Calculated properties

substrate-free HfO2 film with a thickness of 4 cation layers, cut parallel to the (101) plane of the polar Pca21 crystal, [001] polar axis, 1×2 in-plane supercell, 1 extra O²⁻ on the positive surface and 1 missing from the negative surface per 73 Å² by one-shot HSE06 on r2SCAN+rVV10 orbitals and geometries (remark: this method missed its lab check; it may have no barrier to the lower form; only metastable; the k-mesh can miss a band edge) -> ionization energy from the bulk VBM at the positive polar surface 7.78 eV, ionization energy (IE) from the bulk VBM at the face with negative polarization charge 7.80 eV